Calculated properties

At the r²SCAN with semicore states level, a Zn atom (bonded to 4 O at 1.89 to 2.03 Å) in In-Ga-Zn oxide (amorphous, 4:2:3 metal atomic ratio) (defect-free, quenched sample 6) (remark: such values missed their lab check; a learned potential made the glass) shows a quadrupole coupling C_Q of ⁶⁷Zn of 25.9 MHz.

According to HSE06 on r²SCAN geometries, a Zn atom (bonded to 4 O; 2.92 Å from the defect) at an O vacancy holding one H (charge -1; as H on metal; the missing O was bonded to 2 Ga and 2 Zn; nearest metals Ga at 1.3 Å, Zn at 1.8 Å, Zn at 2.1 Å, Zn at 3.2 Å and Zn at 3.4 Å) in amorphous Ga-Zn mixed oxide with a molar Ga-to-Zn ratio of 1:1 (remark: such values missed their lab check; a learned potential made the glass; metals trap two of the electrons, and in HSE06 such forms are almost never as stable as charge +1) has a quadrupole coupling C_Q of ⁶⁷Zn of -30.7 MHz.

At the DFT (r2SCAN) level, a Zn atom (bonded to 4 O at 1.97 to 2.02 Å) in amorphous InGaZnO4 (cooled at 3 K/ps) (defect-free, quenched sample 4) (remark: such values missed their lab check; a learned potential made the glass) shows a quadrupole coupling C_Q of ⁶⁷Zn of 24.7 MHz and a field-gradient asymmetry η of 0.60.

According to DFT (r2SCAN), a Zn atom (bonded to 4 O at 1.94 to 2.05 Å) in amorphous Ga-Zn mixed oxide with a molar Ga-to-Zn ratio of 1:2 (defect-free, quenched sample 1) (remark: such values missed their lab check; a learned potential made the glass) has a quadrupole coupling C_Q of ⁶⁷Zn of -13.8 MHz and a field-gradient asymmetry η of 0.79.

According to DFT (r2SCAN), a Zn atom (bonded to 4 O; 3.72 Å from the defect) at an O vacancy (charge +2; the missing O was bonded to 2 In and 1 Ga; nearest metals In at 2.2 Å, Ga at 2.7 Å, Zn at 2.7 Å, In at 2.7 Å and Zn at 3.0 Å) in In-Ga-Zn oxide (amorphous, 2:1:1 metal atomic ratio) (remark: such values missed their lab check; a learned potential made the glass) has a quadrupole coupling C_Q of ⁶⁷Zn of 19.2 MHz and a field-gradient asymmetry η of 0.85.

At the LAK on r²SCAN geometries level, a Zn atom (bonded to 4 O and 1 H; to 5 O without the defect; 2.07 Å from the defect) at an O vacancy holding one H (charge +1; as H on metal; the missing O was bonded to 1 Ga and 3 Zn; nearest metals Ga at 1.7 Å, Zn at 2.1 Å, Zn at 2.4 Å, Zn at 2.8 Å and Zn at 3.3 Å) in amorphous In-Ga-Zn oxide (In:Ga:Zn = 1:3:6) (remark: such values missed their lab check; a learned potential made the glass) shows a quadrupole coupling C_Q of ⁶⁷Zn of 29.1 MHz.

According to LAK on r²SCAN geometries, a Zn atom (bonded to 4 O; 3.20 Å from the defect) at interstitial H (charge +1; as a hydroxyl; nearest metals Zn at 2.5 Å, Zn at 2.6 Å, In at 2.8 Å, Zn at 2.9 Å and Zn at 3.0 Å) in In-Ga-Zn oxide (amorphous, 2:1:2 metal atomic ratio) (remark: such values missed their lab check; a learned potential made the glass) has a quadrupole coupling C_Q of ⁶⁷Zn of 20.6 MHz.

According to LAK on r²SCAN geometries, a Zn atom (bonded to 4 O; 2.24 Å from the defect) at interstitial H (charge +1; as a hydroxyl; nearest metals Zn at 2.2 Å, Zn at 2.4 Å, Ga at 2.4 Å, Zn at 2.5 Å and Zn at 2.5 Å) in In-Ga-Zn oxide (amorphous, 1:3:2 metal atomic ratio) (remark: such values missed their lab check; a learned potential made the glass) has a quadrupole coupling C_Q of ⁶⁷Zn of 36.7 MHz.

According to LAK on r²SCAN geometries, a Zn atom (bonded to 4 O; to 5 O without the defect; 2.11 Å from the defect) at an O vacancy holding two H (charge +2; as one H on metal and a hydroxyl; the missing O was bonded to 2 In and 2 Zn; nearest metals Zn at 1.8 Å, Zn at 2.3 Å, In at 2.5 Å, In at 2.6 Å and Zn at 2.8 Å) in amorphous In-Zn mixed oxide with a molar In-to-Zn ratio of 1:3 (remark: such values missed their lab check; a learned potential made the glass) has a quadrupole coupling C_Q of ⁶⁷Zn of 36.3 MHz.

According to LAK on r²SCAN geometries, a Zn atom (bonded to 4 O at 1.90 to 2.09 Å) in amorphous In-Zn mixed oxide with a molar In-to-Zn ratio of 1:1 (defect-free, quenched sample 4) (remark: such values missed their lab check; a learned potential made the glass) has a quadrupole coupling C_Q of ⁶⁷Zn of -24.4 MHz.

At the HSE06 on r²SCAN geometries level, a Zn atom (bonded to 4 O at 1.97 to 2.05 Å) in In-Ga-Zn oxide (amorphous, 5:1:6 metal atomic ratio) (defect-free, quenched sample 2) (remark: such values missed their lab check; a learned potential made the glass) shows a quadrupole coupling C_Q of ⁶⁷Zn of 17.2 MHz.

According to HSE06 on r²SCAN geometries, a Zn atom (bonded to 4 O; 3.01 Å from the defect) at an O vacancy holding one H (charge -1; as H on metal; the missing O was bonded to 2 Ga and 1 Zn; nearest metals Ga at 1.6 Å, Zn at 2.0 Å, In at 3.0 Å, Zn at 3.2 Å and Zn at 3.4 Å) in amorphous In-Ga-Zn oxide (In:Ga:Zn = 1:1:2) (remark: such values missed their lab check; a learned potential made the glass; it may ionize in a larger cell; metals trap two of the electrons, and in HSE06 such forms are almost never as stable as charge +1; includes a lasting rearrangement of the glass) has a quadrupole coupling C_Q of ⁶⁷Zn of 32.7 MHz.

According to HSE06 on r²SCAN geometries, a Zn atom (bonded to 4 O; 3.44 Å from the defect) at an O vacancy holding one H (charge -1; as H on metal; the missing O was bonded to 4 Zn; nearest metals Zn at 1.4 Å, Zn at 1.6 Å, Zn at 1.8 Å, Zn at 2.2 Å and Zn at 3.6 Å) in amorphous Ga-Zn mixed oxide with a molar Ga-to-Zn ratio of 1:5 (remark: such values missed their lab check; a learned potential made the glass; metals trap two of the electrons, and in HSE06 such forms are almost never as stable as charge +1) has a quadrupole coupling C_Q of ⁶⁷Zn of -13.8 MHz.

According to LAK on r²SCAN geometries, a Zn atom (bonded to 5 O at 1.94 to 2.29 Å) in In-Ga-Zn oxide (amorphous, 3:1:2 metal atomic ratio) (defect-free, quenched sample 2) (remark: such values missed their lab check; a learned potential made the glass) has a quadrupole coupling C_Q of ⁶⁷Zn of 26.4 MHz.

According to LAK on r²SCAN geometries, a Zn atom (neighbours O at 1.90, 1.92 and 2.00 Å; H at 1.76 Å; nearest metal Zn at 3.13 Å; 1.76 Å from the defect) at an O vacancy holding one H (charge +1; as H on metal; the missing O was bonded to 3 In and 1 Zn; nearest metals Zn at 2.2 Å, In at 2.2 Å, In at 2.3 Å, In at 2.3 Å and Zn at 3.4 Å) in amorphous In-Zn mixed oxide with a molar In-to-Zn ratio of 2:1 (remark: such values missed their lab check; a learned potential made the glass; the sign means little, as η is near 1) has a quadrupole coupling C_Q of ⁶⁷Zn of 21.2 MHz and a field-gradient asymmetry η of 0.96.

According to DFT (r2SCAN), a Zn atom (bonded to 4 O; 2.46 Å from the defect) at interstitial H (charge -1; as H on metal; nearest metals Ga at 1.5 Å, In at 2.3 Å, Zn at 2.5 Å, Zn at 2.5 Å and Zn at 3.1 Å) in In-Ga-Zn oxide (amorphous, 1:1:4 metal atomic ratio) (remark: such values missed their lab check; a learned potential made the glass; usually not the lowest form at this charge; includes a lasting rearrangement of the glass) has a quadrupole coupling C_Q of ⁶⁷Zn of 27.6 MHz and a field-gradient asymmetry η of 0.46.